[DD-RSH-CAM] gallium monophosphide, Sb(P) defect (remark: this charge state isn't settled): r_min(Sb–Ga), charge state q = +1 = 2.55 Å, Sb dopant offset from the lattice site at q = +1 = 0.02 Å